First-principles data

Calculations on methoxo(methyl)bis(methylcyclopentadienyl)hafnium adsorbed on a full inhibitor layer of (dimethylamino)trimethylsilane (bound by SiMe3(NMe2) + H* → SiC3H9* + C2H7N; 2.8 per nm²), less one molecule per cell, on amorphous SiO2 with 4.1 OH per nm² (1.45 nm² cell) with transition-state theory on ωB97M-V//r2SCAN+rVV10 (remark: not checked against measurements; one patch of a glass that a learned potential made; the slab has a lower form; with estimated vibrations) yield an Arrhenius parameter Ea of molecular desorption at 250 °C of 1.02 eV, a lg(k_des/s⁻¹), molecular desorption, T = 150 °C of 6.6, a lg(k_des/s⁻¹), molecular desorption, T = 250 °C of 8.9 and a lg(k_des/s⁻¹), molecular desorption, T = 350 °C of 10.5.
Calculations on isopropoxodimethylaluminium adsorbed on a full inhibitor layer of acetic acid (bound by AcOH → C2H3O2* + ½ H2; 7.4 per nm²) on bare W(110) slab (1.48 nm² periodic slab model) with transition-state theory on r2SCAN+rVV10 (remark: not checked against measurements; with estimated vibrations) yield an Arrhenius parameter Ea of molecular desorption at 250 °C of 1.51 eV, a log10 of the pre-exponential for desorption of the adsorbed molecule without reaction, in s⁻¹, at 250 °C of 19.9, a lg(k_des/s⁻¹), molecular desorption, T = 150 °C of 1.8, a lg(k_des/s⁻¹), molecular desorption, T = 250 °C of 5.3 and a lg(k_des/s⁻¹), molecular desorption, T = 350 °C of 7.6.